Calculated properties

MgCd2Te3 (space group #36); WC; formation energy from the elements: -0.48 eV atom⁻¹